Calculated properties

## rhombohedral cadmium chloride (CdCl2) (R-3m, no. 166), atomically thin sheet, thickness 1 layer
r2SCAN+D4 results
energy of cleavage: 0.2 J/m2

## hcp Ru, (0001) surface, film thickness 6.4 Å
r²SCAN results
calculated band gap E_g: 0.0 eV
measured: bulk Ru (hexagonal, P63/mmc): band gap 0 eV (a metal, no gap)

## hexagonal Fe-Co compound FeCo (P-6m2, no. 187), (11-20) surface, film thickness 8.5 Å
EAM (force field) results
surface energy: 2.0 J/m2

## trigonal S3SeW2 (P3m1, no. 156), neutral point defect V_Se, supercell size: 24 atoms
PBE+D3(BJ) results
calculated largest E_g near the Fermi energy: 0.437 eV
calculated gap between the highest occupied and lowest unoccupied levels: 0.437 eV

## rhombohedral cadmium zinc sulfide (CdZnS2) (R3m, no. 160), point defect Ga_Zn (site 2 of 2), on 1 of 8 sublattice sites
r²SCAN results
remark: doubtful
substitution energy E_sub: 1.6 eV

## SnSi3O8 (P2)
PBEsol results
average high-frequency dielectric constant: 3.832
polarization-averaged long-wavelength refractive index: 1.957

## BaPbTi2O6 (I4mm)
PBEsol results
length of lattice vector a: 5.544 Å
length of lattice vector c: 8.201 Å

## trigonal MgSSeZn (P3m1, no. 156), neutral point defect Se_S (site 3 of 3), pure-element reservoirs, 48-atom supercell
vdW-DF-cx results
remark: doubtful: it includes the strain energy of another functional's geometry
ΔE_f: 0.5 eV